Simulation summary

monoclinic manganese copper iridium silicide (Mn3Cu2IrSi6) in C2/m was studied in r2SCAN+rVV10, where its V/N equals 11.4 Å³ per atom. hexagonal Al in P6/mmm was studied in DFT-LDA, where its density of electronic states g(E) within roughly 0.2 eV on either side of the Fermi level equals 0.503 states/eV per atom. Within PBEsol+DMFT, tetragonal Fe-Rh-Pt compound Fe2Rh5Pt in I4/mmm (biaxially strained by -1.5% in the (001) plane) is found to have a maximum PM-phase persistent d-shell moment of 2.588 μ_B and a largest unscreened (instantaneous) d-shell local moment of 2.849 μ_B. tetragonal Cr-Fe-Ni compound Cr2Fe5Ni in I4/mmm was studied in r²SCAN (remark: doubtful), where its total magnetic moment per atom equals 0.72 μB per atom. Within r2SCAN+D3(BJ), BiS2 in C2/m (+1.6% uniaxial strain along [001], other dimensions held) is found to have an E_strain of 0.908 meV per atom and a uniaxial tensile stress (negative in compression) of 0.828 GPa. Within MS2, MgC2 in C2/m is found to have an effective mass of electrons of 0.46 m0. Within r²SCAN, tetragonal Ca-Pd-Cu-Ga compound CaPdCuGa2 in I-4m2 (under 2.5 GPa) (remark: doubtful) is found to have an a of 4.231 Å and a c-axis length of 9.988 Å. triclinic CuFeBr2I2 in P1 (biaxially strained by -1% in the (010) plane) was studied in r2SCAN+rVV10, where its total magnetic moment per atom equals 0.00 μB per atom. rhombohedral manganese telluride (MnTe2) in R-3m (biaxially strained by -0.8% in the (0001) plane) was studied in rMS-RPBEl, where its total magnetic moment per atom equals 1.03 μB per atom. NbMnIrAl in F-43m was studied in MACE-MPA-0 (machine-learned potential), where its E_form equals -0.50 eV/atom. Within WC, tetragonal zinc tantalum oxide (ZnTa2O6) in P4_2/mnm is found to have an effective mass of electrons of 0.91 m0. monoclinic palladium nickel germanide (Pd5NiGe4) in Pm (uniaxially strained by -1.5% along [100]) was studied in HSE, where its V/N equals 15.3 Å³ per atom. Ti5W3CN3 in Imm2 was studied in SevenNet-l3i5 (machine-learned potential), where its V/N equals 12.4 Å³ per atom. L12 Pt3Al was studied in v2-sregTM, where its density of electronic states g(E) within roughly 0.2 eV on either side of the Fermi level equals 0.677 states/eV per atom and its average Fermi velocity equals 3.822 10⁵ m/s. monoclinic Pd-Au-Ag-In compound Pd5AuAgIn5 in Cm (biaxially strained by +0.5% in the (100) plane) was studied in GGA-PBEsol, where its density of electronic states g(E) within roughly 0.4 eV on either side of the Fermi level equals 0.386 states/eV per atom, its E_strain equals 0.515 meV per atom and its average of the two in-plane principal stresses (tension taken as positive) equals 0.925 GPa. orthorhombic V-Cu compound VCu2 in Immm was studied in GGA-PBEsol, where its calculated density equals 8.347 g cm⁻³, its mean nearest-neighbor separation equals 2.441 Å, its a equals 2.441 Å, its length of lattice vector b equals 3.852 Å, its c-axis length equals 7.532 Å and its mean distance d_avg of the 12 nearest atoms from the Cu site equals 2.560 Å.